| crystal | case | theory | remark | size of the largest atomic moment that opposes the main one (in its PAW sphere) [μB] | size of the largest atomic moment (in its PAW sphere) [μB] |
|---|---|---|---|---|---|
| one Si atom on free-standing pristine graphene | at the transition state for passing through | RPBE-D3(0) on r2SCAN+rVV10 geometries | bonds of the sheet break open | 0.12 | 0.24 |